First-principles data

We ran DFT-r2SCAN on the (100) face of Ca$_2$AuGa$_7$ [P4mm] (CaAuGa$_3$ termination above CaGa$_4$) and found that its electron work function is 4.00 eV.
We ran DFT-r2SCAN on the (001) face of TiNiIrPt [Pmmm] (half a plane of NiPt termination above TiIr) and found that its electron work function is 4.38 eV.
When the (100) face of ordered Ba$_{1.5}$Ca$_{0.5}$Zn [P4mm] (BaCaZn termination above Ba$_2$Zn) is calculated with DFT-r2SCAN, the electron work function is 2.81 eV.
We ran DFT-r2SCAN on the (11$\bar{2}$1) face of PrCuCd [P$\bar{6}$2m] (half a plane of CuCd termination above 2 Cu) and found that its electron work function is 3.48 eV.
We ran DFT-r2SCAN on the (0001) face of Ti$_6$O [P$\bar{3}$1c] (O termination above 3 Ti) and found that its electron work function is 4.04 eV.
We ran DFT-r2SCAN on the (20$\bar{1}$) face of Ca$_3$Cu$_4$Al$_2$ [C2/m] (half a plane of Ca termination above Ca and Cu) and found that its electron work function is 2.69 eV.
When the (10$\bar{1}$1) face of MoNiP$_8$ [P$\bar{3}$1c] (half a plane of P termination above 3 P) is calculated with DFT-r2SCAN, the electron work function is 5.10 eV.
We ran DFT-r2SCAN on the (001) face of Ca$_2$MnNbO$_6$ [P2$_1$/c] (2 O termination above MnNb) and found that its electron work function is 4.26 eV.